Computed values

1. Ni2CoGa (F-43m): MS2 (remark: doubtful: it includes the strain energy of another functional's geometry) formation energy per atom -0.3 eV per atom
2. Y3AlHf2N4 (Cm): rVV10 isotropic aggregate VP 5.051 km/s, polycrystalline transverse sound velocity 2.673 km/s, θD from the mean sound velocity 353.8 K
3. LiRu2B2 (P4/mbm): PBEsol formation energy per atom -0.3 eV per atom
4. In3GaPSb3 (R3m), under 1 GPa pressure: r²SCAN calculated E_gap 0.0 eV
5. WGeSi (I4mm): LDA (remark: without LO-TO splitting) top zone-centre optical mode 375 cm-1
6. BiP3S6 (P21/m): HSE06+D3(BJ) calculated E_gap 1.0 eV
7. K3Co2BiO6 (C2/m): PBEsol (remark: not the ground state) average volume per atom 13 Å^3/atom
8. pyrite-type SnO2, uniaxial [111] strain of +1%, laterally clamped: PBEsol strain energy Es 1.222 meV per atom, longitudinal stress in uniaxial tension (+) or compression (−) 3.483 GPa